Calculated properties

| formula | space group | case | functional | result |
|---|---|---|---|---|
| LaZrN2 | R-3m | on the lattice of YZrN2 | PBEsol | ρλ perpendicular to the c-axis 13.46 10⁻¹⁶ Ω m²; out-of-plane (c-axis) ρλ product 10.80 10⁻¹⁶ Ω m² |
| SrRhSi3 | I4mm | - | PBEsol | ρλ perpendicular to the c-axis 17.67 10⁻¹⁶ Ω m²; out-of-plane (c-axis) ρλ product 14.16 10⁻¹⁶ Ω m²; isotropic Poisson ratio (VRH) 0.291; polycrystalline longitudinal elastic wave velocity v_l 5.861 km/s; S-wave velocity of the polycrystalline material 3.183 km/s; Θ_D (elastic) 405.3 K |